{"compound": "a-GaZnO (Ga:Zn = 1:1)", "system": "O atom (bonded to 2 Ga and 1 Zn at 1.81 to 1.96 Å), quenched sample no. 5, free of defects", "method": "LAK on r2SCAN geometries", "remark": "such values missed their lab check; a learned potential made the glass", "quadrupole coupling C_Q of ¹⁷O [MHz]": 4.54}
{"compound": "amorphous In-Zn oxide (In:Zn = 1:2)", "system": "O atom (bonded to 4 Zn; 3.14 Å from the defect) at an O vacancy holding two H (charge +2; as one H on metal and a hydroxyl; the missing O was bonded to 1 In and 3 Zn; nearest metals Zn at 1.7 Å, In at 1.9 Å, Zn at 2.2 Å, Zn at 2.7 Å and In at 3.3 Å)", "method": "LAK on r2SCAN geometries", "remark": "such values missed their lab check; a learned potential made the glass; the sign means little, as η is near 1", "quadrupole coupling C_Q of ¹⁷O [MHz]": 2.39}